1. MoHO2Cl(ads) → MoO2Cl(ads) + H(ads) on the Mo(110) surface: optB88-vdW//rev-vdW-DF2 (remark: this method puts whole depositions too far uphill) reaction energy (each species adsorbed separately) -0.23 eV
2. CH3C(C)C(CH3)CO* + O* → CH2C(C)C(CH3)CO* + OH* on Ru(10-15): RPBE//rev-vdW-DF2 (remark: not checked against measurements) reaction energy (each species adsorbed separately) -0.10 eV